First-principles data

(010) intermetallic Ni7Al3 surface in No. 12, thickness t = 7.3 Å / optPBE-vdW / DOS within ~0.2 eV of E_F: 0.808 states/eV per atom
(10-10) SSb2Y3 surface in No. 164, thickness t = 7.2 Å / DFT-r2SCAN / DOS within ~0.2 eV of E_F: 0.707 states/eV per atom